Computed values

According to r2SCAN, a Cu-on-Al substitution (CuAl) in ordered Ga0.75Al0.25P (P-43m) (atomically ordered alloy) (remark: this charge state isn't settled) has a copper Bader net charge at a total defect charge of 0 of 0.38 e. At the r2SCAN+rVV10 level, a top Cu atom (originally bonded to 3 Cl) carrying 1 tfac (the surface has 1 Cl fewer; tfac = trifluoroacetylacetonate) on CuCl(110) (1.60 nm² cell) (remark: the whole slab distorted, so it may not be the real surface) shows a Bader charge q of the copper atom of 0.69 e, a total Bader charge on the ligands of -0.81 e, a displacement of the Cu atom toward the vacuum of -0.10 Å, a shortest bond length between the Cu atom and the surface of 2.23 Å and a number of unbroken bonds between the Cu atom and the surface of 2. At the r2SCAN+rVV10 level, a top Cu atom (originally bonded to 4 Cl) carrying 2 Me2amd (the surface has 2 Cl fewer; Me2amd = N,N'-dimethylacetamidinate) on (001)-oriented CuCl2 surface (surface area of 1.67 nm² per cell) (remark: a lower magnetic state may exist; a state is an ion pair, not a neutral adsorbed molecule; a state may be metastable; an electron also moves, which the equation doesn't show; its electronic state is in doubt) shows a Bader charge q of the copper atom of 1.11 e, a total Bader charge on the ligands of -0.22 e, a displacement of the Cu atom toward the vacuum of 4.27 Å and a number of unbroken bonds between the Cu atom and the surface of 0.